Simulation summary

formula, symmetry, functional, result
Ba2SrAu6, #191, r2SCAN, calculated Eg 0.00 eV
Hf2NbC3, #62, r2SCAN, formation energy from the elements -0.95 eV atom⁻¹
RbAgBrCl, #63, r²SCAN+rVV10, average volume per atom 28.4 Å^3/atom
Ca2Pd3Ga4Al, P-4m2, r2SCAN, first-neighbor distance r(Pd–Ga) 2.50 Å; first-neighbor distance r(Ga–Al) 2.59 Å; first-neighbor distance r(Ca–Ga) 3.17 Å